Simulation summary

formula, system, functional, remark, Wiberg bond order from Ru to the ligand's sulfuryl O, minimum ruthenium–water Wiberg bond index, largest Wiberg index between ruthenium and any aqua ligand
aqueous [Ru(SO4)(H2O)5], "octahedral, singlet, ligand bound by 1 sulfuryl O; ligand, in any protonation state: sulfate", ωB97M-V/SMD//B3LYP-D4 with no outer waters, a structure keeps a stray imaginary mode, 0.34, 0.27, 0.31